Crystal & Space group & Case & Functional & Remark & Formation energy [eV] \\
\hline
La$_{2}$RhGe & Amm2 & neutral interstitial Rh (Rh$_\text{i}$), 24-atom cell, from the pure elements & HSE06 & doubtful: it includes the strain energy of another functional's geometry & -0.1 \\